Simulation summary

When intermetallic Fe6Cu3PdNi2 (No. 123) is calculated with DFT (PBEsol), the min. optical phonon freq. at Γ (imag. as negative) is 55.08 cm-1.
When intermetallic PuCo3 (No. 166) (+1% equibiaxial strain in (0001)) is calculated with PET-OMat-S (machine-learned potential), the elastic strain energy is 2.474 meV per atom and the half-trace of the in-plane stress tensor (compression negative) is 2.705 GPa.
We ran HISS on VSn4Te10 (vanadium tin telluride) (No. 164) (uniaxial strain ε = -2% along [11-20]) and found that its magnetic moment per atom is 0.13 μ_B/atom.
We ran PBEsol+DMFT on Ti (Pm-3n) and found that its largest local d moment surviving at long times in the paramagnet is 0.453 Bohr magnetons, its max. d-shell μ_inst is 1.722 Bohr magnetons and its QP mass enhancement is 1.349.
When Lu6P3As2Bi (C2/m) is calculated with PET-OMat-S (machine-learned potential), the shear modulus (VRH average) is 50.57 GPa, the E_Hill is 125.3 GPa, the Hill-averaged Poisson ratio is 0.239, the longitudinal wave velocity of the polycrystalline aggregate is 4.061 km s⁻¹, the polycrystalline shear wave velocity is 2.380 km s⁻¹ and the Debye temperature from elastic constants is 275.1 K.
We ran r2SCAN meta-GGA on CsRb3Gd4Te8 (cesium rubidium gadolinium telluride) (No. 166) and found that its magnetic moment per atom is 1.75 μ_B/atom.
When intermetallic TaWCu2Rh2 (No. 44) is calculated with HSE06 hybrid DFT (remark: doubtful: it includes the strain energy of another functional's geometry), the formation energy per atom is 0.07 eV atom⁻¹.
We ran r2SCAN meta-GGA on FePtF6 (R-3) and found that its calculated energy gap is 0.00 eV.
We ran vdW-DF3-opt2 on Rb4PtAs2 (rubidium platinum arsenide) (No. 166) (at a pressure of 4.5 GPa) and found that its density of electronic states g(E) within roughly 0.2 eV on either side of the Fermi level is 0.840 states/eV per atom.
When intermetallic TiRu3 (No. 221) is calculated with PBEsol+SOC, the cell volume per atom is 13.8 Å³ per atom.
When Ta4Si3P (No. 166) is calculated with r2SCAN+SOC (remark: doubtful: it includes the strain energy of another functional's geometry), the formation energy per atom is -0.16 eV atom⁻¹.
We ran DFT (PBEsol) on intermetallic MnAl (No. 123) (spin-parallel state) and found that its density of electronic states g(E) within roughly 0.4 eV on either side of the Fermi level is 0.591 states/eV per atom, its near-EF spin polarization is -39.66 % and its max. atomic spin moment ms is 2.240 Bohr magnetons. Measurements on MnAl (τ, P4/mmm) find an ordered moment of 1.94 μB (for Mn).